DFT results

## Mn-Fe-Co compound Mn2FeCo (I-4m2)
DFT-HSE06 results
calculated energy band gap: 0.00 eV

## K3In2Br5 (potassium indium bromide) (I4/mmm), (110) face, 9.8 Å thick
DFT-r2SCAN results
calculated energy band gap: 2.43 eV

## Cr-Al compound CrAl2, slab cut parallel to the (001) plane, thickness ≈ 12 Å, Mg substituted for the outermost Al
DFT-PBEsol results
calculated energy band gap: 0.00 eV

## Ni-Fe-Co-Pd compound Ni4Fe4CoPd5 (Pm)
DFT-HSE06 results
calculated energy band gap: 0.00 eV

## Y-Sc compound Y3Sc7 (C2/m), (010) face, 7.0 Å thick
r2SCAN+rVV10 results
calculated energy band gap: 0.00 eV

## Ti4WGe3 (titanium tungsten germanide) (I4/mcm)
r2SCAN+SOC results
calculated energy band gap: 0.00 eV

## Co-Ni-Al compound CoNi2Al2 (I4/mmm), (001) face, 14.4 Å thick
HISS results
calculated energy band gap: 0.00 eV

## Al2Ga2N3P (R3m), (11-20) face, 6.5 Å thick
HISS results
calculated energy band gap: 2.42 eV

## LaAgO (P4/nmm)
LAK results
calculated energy band gap: 0.00 eV

## CSi2Sn (P2/m)
DFT-HSE06 results
calculated energy band gap: 0.00 eV

## Sc-Ru-Co compound Sc4RuCo (I422), (100) face, 15.6 Å thick
DFT-HSE06 results
calculated energy band gap: 0.00 eV

## SrMgPt2Sn (I-4m2), (100) surface, 8.7 Å film
r2SCAN+D3(BJ)+SOC results
calculated energy band gap: 0.00 eV